Computed values

Within rMS-RPBEl, Mg6Pd8SbAs [P2/m] (remark: doubtful: it includes the strain energy of another functional's geometry) is found to have an energy of mixing ΔE_mix (reference states: Mg3Pd4Sb and Mg3Pd4As, both in space group R-3m) of 1.364 meV per atom.